{"formula": "TiAl", "sg": "P4/nmm", "case": "(100) surface, 5.6 Å film", "xc": "r2SCAN+rVV10", "work function [eV]": 3.6}
{"formula": "ordered Sb2Se1.5Te1.5", "sg": "C2/m", "xc": "SevenNet-0 (machine-learned potential)", "lowest q = 0 optical phonon frequency ν_opt (minus sign if imaginary) [cm-1]": -40.73}
{"formula": "Zn2PI", "sg": "R3m", "xc": "DFT-LDA", "remark": "doubtful: it includes the strain energy of another functional's geometry", "ΔHf [eV/atom]": -0.4}
{"formula": "ordered CeP0.5As0.5(11-20) surface", "sg": "R-3m", "case": "4.1 Å thick layer", "xc": "MACE-MPA-0 (machine-learned potential)", "surface energy [J/m^2]": 1.1}
{"formula": "GaAl3N3P", "sg": "P3m1", "case": "Zn substituting for Al (site 3 of 3), 16.7% Zn", "xc": "BLYP", "electronic DOS in a window of about ±0.4 eV centered on the Fermi energy [states/eV per atom]": 0.092}
{"formula": "Ta2O5", "sg": "Cmmm", "case": "P substituting for O (site 1 of 3), 20% P", "xc": "HSE03", "theoretical occupied-unoccupied gap [eV]": 0.412, "total magnetization of the cell [μB]": 0.998, "maximum site-projected spin moment [μB]": 0.367}
{"formula": "Sc2InAlO6", "sg": "R3", "case": "Hf atom occupying a Sc lattice site (site 1 of 2), 1 in every 8 substituted", "xc": "GGA-PBEsol", "lattice parameter a [Å]": 5.262, "lattice parameter c [Å]": 14.08, "average nearest-neighbor distance at the 6-coordinate dopant site [Å]": 2.076, "relative change in mean atomic volume [%]": 1.713}
{"formula": "Sn3HfO8", "sg": "Pmmm", "xc": "GGA-PBE", "remark": "doubtful: it includes the strain energy of another functional's geometry", "ΔHf [eV/atom]": -2.1}
{"formula": "NaTl-type LiCd", "sg": "Fd-3m", "case": "(111) surface, 7.6 Å film", "xc": "rSCAN", "remark": "doubtful: it includes the strain energy of another functional's geometry", "surface energy [J/m^2]": 1.1}
{"formula": "PbGeAs2", "sg": "Cm", "xc": "PBE+D3(BJ)", "volume per atom [Å3/atom]": 25}
{"formula": "boron monophosphide", "sg": "P6_3/mmc", "case": "sheet, 2-layer-thick film", "xc": "rev-vdW-DF2", "conduction band minimum below the vacuum level [eV]": 4.9}
{"formula": "indium(III) phosphide", "case": "(110) film, around 13 Å in thickness", "xc": "WC", "conduction band minimum below the vacuum level [eV]": 4.3}